Calculations on CuCoV4O12 [P1, triclinic] (300 K) with r2SCAN+U yield an intragranular κ_lat along the a axis (grain size 100 nm) of 2.4 W/m-K, a lattice thermal conductivity κ_L of an individual 100 nm crystallite along the b axis of 1.8 W/m-K and a phonon thermal conductivity in the c direction inside one 100 nm grain of 1.8 W/m-K. With HSE06 + spin-orbit coupling, we obtain for n-type conduction in MgCdTe2 [P3m1, trigonal] a Seebeck coefficient (1e+18 cm⁻³ doping, 900 K) of -639 μV K⁻¹, a Seebeck coefficient (1e+19 cm⁻³ doping, 900 K) of -441 μV K⁻¹, a Seebeck coefficient (1e+20 cm⁻³ doping, 900 K) of -247 μV K⁻¹ and a Seebeck coefficient (1e+21 cm⁻³ doping, 900 K) of -83 μV K⁻¹. With DFT-r2SCAN, we obtain for K4UO2(PO4)2 [P42/nmc, tetragonal] a minimum P–O interatomic distance of 1.52 angstrom, a minimum U–O interatomic distance of 1.82 angstrom and a minimum K–O interatomic distance of 2.70 angstrom. Calculations on Ag2HgGeSe2S2 [C2, monoclinic] with r2SCAN+rVV10 and r2SCAN (remark: signs depend on the cell's orientation) yield a piezoelectric modulus e34 of -0.31 C/m2 and a piezoelectric modulus e36 of 0.47 C/m2. With r2SCAN+rVV10, we obtain for TlSmS2 [R-3m, rhombohedral] (300 K) a phonon frequency below which 50% of the heat is carried of 63 cm^-1 and a phonon frequency below which 90% of the heat is carried of 130 cm^-1. Calculations on Ba3Mo2O8 [C2] with r2SCAN+U yield an energy above the ground-state hull of 73 meV per atom and a volumetric mass density of 5.53 g/cc. With DFT-r2SCAN, we obtain for YPdAs [Pnma, orthorhombic] (300 K) a cubic force at classical thermal amplitudes (% of harmonic) of 18, a four-phonon share of heat-carrying phonon scattering in per cent of 12 and a percentage of lattice thermal conductivity from wave-like tunnelling of 7. Calculations on MgGa2SnAs4 [I-42m, tetragonal] with HSE06 + spin-orbit coupling yield a Seebeck coefficient α at 600 K without doping of -667 μV K⁻¹ and a Seebeck coefficient α at 900 K without doping of -429 μV K⁻¹. With DFT-r2SCAN, we obtain for MgAs2 [I4122, tetragonal] an energy above the ground-state hull of 46 meV per atom, an E_coh of 2.91 eV atom⁻¹ and a volumetric mass density of 3.98 g/cc. With DFT-r2SCAN, we obtain for CuAl5S8 thiospinel a frequency of the most intense Raman mode of 456 cm^-1, a percentage share of the strongest Raman line in the spectrum's area of 48, a Raman efficiency (strongest line) of 340 ×10⁻⁹ per cm per sr, a summed Raman efficiency ΣS_i (all peaks) of 710 ×10⁻⁹ per cm per sr and an average electronic permittivity ε_el of 6.12. Calculations on GdCOB [Cm, monoclinic] with DFT-r2SCAN yield a minimum B–O interatomic distance of 1.37 angstrom, a minimum Gd–O interatomic distance of 2.24 angstrom and a minimum Ca–O interatomic distance of 2.32 angstrom. Calculations on CsHBrCl [Ima2, orthorhombic] with r2SCAN+rVV10 yield an average Cs vibrational frequency ω_av of 53 cm^-1, an average H vibrational frequency ω_av of 895 cm^-1, an average Br vibrational frequency ω_av of 77 cm^-1 and an average Cl vibrational frequency ω_av of 132 cm^-1. Calculations on BaAg2SiSe2S2 [C2] with DFT-HSE06 yield an ion-clamped dielectric constant of 5.85, an index of refraction of 2.42, a birefringence δ of 0.184, a sub-bandgap reflectance of 0.172 and an electronic polarizability volume of 28.5 Å³ per formula unit. With DFT-r2SCAN, we obtain for Hf2ON2 [P1, triclinic] a strongest IR peak position of 290 cm^-1, an IR intensity of the most intense mode of 816 km/mol, a summed IR intensity ΣI_IR of 7836 km/mol and a highest longitudinal-optic (LO) polar mode frequency of 797 cm^-1. Calculations on n-type conduction in rock-salt calcium selenide [Fm-3m, cubic] with HSE06 + spin-orbit coupling yield a Seebeck coefficient (1e+18 cm⁻³ doping, 600 K) of -577 μV K⁻¹, a Seebeck coefficient (1e+19 cm⁻³ doping, 600 K) of -380 μV K⁻¹, a Seebeck coefficient (1e+20 cm⁻³ doping, 600 K) of -191 μV K⁻¹ and a Seebeck coefficient (1e+21 cm⁻³ doping, 600 K) of -58 μV K⁻¹. With r2SCAN+rVV10, we obtain for Gd3Au3Bi4 [I-43d] (at 600 K) a phononic part of the thermal conductivity of 0.71 W/m-K, a phonon thermal conductivity of the isotopically pure crystal of 0.71 W/m-K, a polycrystalline lattice thermal conductivity (100 nm grain size) of 0.56 W/m-K, a lattice thermal diffusivity of 0.44 mm²/s, an isochoric volumetric heat capacity of 1.60 MJ/(m³ K) and a heat-capacity-weighted phonon–phonon linewidth in per cent of frequency of 3.6.